First-principles data

* intermediate of the gas-phase ligand exchange MoH2Cp2 + Al(CH3)3 → MoH2(CH3)Cp + Al(CH3)2Cp, total spin 0, having both the existing and the new bonds: ωB97X-D3(BJ) d(Al–C) for the bond formed by the reaction 2.18 Å, Mayer bond order of the Al–C bond formed in the reaction 0.76
* w-ZnO:Mg with Mg at 50% of cation sites, filling adjacent (0001) cation layers successively, stress-free conditions, Zn24Mg24O48 computational cell, concerted polarization reversal of the whole cell via the layered hexagonal geometry: PBEsol half of the polarisation reversal 2P_s along the c-axis 79.6 μC/cm²